DFT results

Calculations on a neutral Zn vacancy in Mg2CdZnO4 in P4mm (32-atom cell) with PBEsol+D3(BJ) (remark: doubtful: the moment doesn't fit the electron count, so bands are partly filled on this k-mesh) yield a total spin moment ms of the cell of 0.665 μ_B and a maximum local spin moment of 0.194 μ_B.